DFT results

Compound  Symmetry  Case  Theory  Remark  Result
trigonal ordered Si1.5Ge0.5C  P3m1, #156  at 4 gigapascals  r2SCAN  -  density of states within about 0.2 eV of the Fermi level 0.230 states/eV per atom
orthorhombic LaAu  Cmcm, #63  at 2 gigapascals  WC  -  density of states within about 0.2 eV of the Fermi level 0.703 states/eV per atom; mean Fermi velocity 4.501 10⁵ m/s
D022 VNi3  -  at 4.5 gigapascals  PBE  -  density of states within about 0.2 eV of the Fermi level 0.640 states/eV per atom; mean Fermi velocity 2.801 10⁵ m/s
tetragonal Sr2TiRuO6  I4/m, #87  -  PBEsol  -  density of states within about 0.2 eV of the Fermi level 0.304 states/eV per atom; spin polarisation near the Fermi level -51.15 %; largest spin moment on one atom 1.238 μB
tetragonal ordered Hf0.2Ti0.8N  I4/m, #87  -  LAK  -  density of states within about 0.2 eV of the Fermi level 0.450 states/eV per atom
monoclinic PtRuGeSi  Pm, #6  -  AM05  doubtful  density of states within about 0.2 eV of the Fermi level 0.138 states/eV per atom
rock-salt NbC  -  -  LAK  -  density of states within about 0.2 eV of the Fermi level 0.340 states/eV per atom; mean Fermi velocity 8.719 10⁵ m/s
trigonal PtSnWSe6  P3m1, #156  at the lattice parameters of PtSnWS6  rev-vdW-DF2  doubtful  density of states within about 0.2 eV of the Fermi level 0.174 states/eV per atom
corundum-type Ti2O3  R-3c  -  LDA  doubtful  density of states within about 0.2 eV of the Fermi level 0.417 states/eV per atom
Li3Mg3Ag2  Amm2  +2% biaxial strain in the (001) plane  PBEsol  -  density of states within about 0.2 eV of the Fermi level 0.361 states/eV per atom; energy relative to the unstrained cell 3.230 meV/atom; mean in-plane stress, positive in tension 1.522 GPa
TaNb2VN4  R3m  -  revPBE  -  density of states within about 0.2 eV of the Fermi level 0.619 states/eV per atom
hexagonal NbTiS4  P-6m2, #187  -  PBE+D3(BJ)  -  density of states within about 0.2 eV of the Fermi level 0.526 states/eV per atom; shear modulus (Hill average) 21.28 GPa; Young's modulus (Hill average) 56.49 GPa; elastic constant C11 171.5 GPa; elastic constant C12 56.18 GPa; elastic constant C13 13.96 GPa